## ordered LaSe1.75S0.25 (space group P1)
r2SCAN+rVV10 results
V/N: 25.5 Å³ per atom

## aragonite CCaO3
r2SCAN results
E_f: -2.43 eV atom⁻¹
experimental value: formation enthalpy = -1207 kJ/mol, or -2.502 eV/atom (BaCO3 type, 298 K)

## Cu5Ni4 (space group I4/mmm)
r2SCAN results
B0: 184 GPa

## BaCu2O2 (space group I41/amd)
a search for surface states (r2SCAN+rVV10) results
theoretical energy depth to which empty surface states extend into the bandgap: 0.19 eV
theoretical in-gap extent of occupied surface states above the bulk VBM: 0.04 eV
theoretical part of the energy gap Eg taken up by surface states: 0.24 eV

## Cu2GdLiP2 (space group P-3m1)
r2SCAN results
theoretical bandgap energy: 0.00 eV

## AgAlSeS (space group Cc)
DD-r2SCANH with spin-orbit coupling results
theoretical bandgap energy: 3.22 eV

## BaGe3Rh (space group I4mm)
r2SCAN results
ρ_calc: 7.17 g/cm³
energy above the convex hull of competing phases: 11 meV atom⁻¹
cohesive energy per atom: 4.41 eV atom⁻¹
total DOS at the Fermi energy: 0.35 per eV per atom

## F6SiSr (space group R-3m)
r2SCAN results
B0: 71 GPa